DFT results

formula, case, method, remark, oxygen-17 quadrupolar coupling C_Q [MHz], EFG asymmetry parameter η
amorphous InGaZnO4, "O atom (bonded to 1 In, 2 Ga and 1 Zn; 3.75 Å from the defect) at interstitial H (charge -1; as a hydroxyl; nearest metals Ga at 2.5 Å, Ga at 2.7 Å, In at 2.8 Å, Ga at 3.2 Å and Zn at 3.2 Å)", DFT (r2SCAN), "such values missed their lab check; a learned potential made the glass; it may ionize in a larger cell; metals trap two of the electrons, and in HSE06 such forms are almost never as stable as charge +1; includes a lasting rearrangement of the glass", 3.26, 0.39